Calculated properties

- In2GaAlSb3As [P1], -1% biaxial strain in the (001) plane: PET-MAD-S 1.6 (machine-learned potential) (remark: without LO-TO splitting) top optical phonon 330 cm⁻¹
- trigonal IInO6Ra [No. 149]: DFT-PBEsol (remark: without LO-TO splitting) top optical phonon 669 cm⁻¹
- tetragonal BaIrRhSi2 [No. 119]: PET-OMat-S (machine-learned potential) (remark: without LO-TO splitting) top optical phonon 364 cm⁻¹
- rhombohedral Cd3Hg2S4Se [No. 160]: DFT-PBEsol (remark: without LO-TO splitting) top optical phonon 288 cm⁻¹
- tetragonal AlCd2NaSe4 [No. 82], at 2 GPa: DFT-PBEsol (remark: without LO-TO splitting) top optical phonon 365 cm⁻¹
- MgZn3Te4 [R3m]: DFT-r2SCAN (remark: without LO-TO splitting) top optical phonon 283 cm⁻¹
- rhombohedral Cd5SSeTe3 [No. 160], -0.8% uniaxial strain along [0001]: Stillinger-Weber (force field) (remark: without LO-TO splitting) top optical phonon 338 cm⁻¹
- orthorhombic NiSi2Zr2 [No. 71]: DFT-HSE06 (remark: without LO-TO splitting) top optical phonon 383 cm⁻¹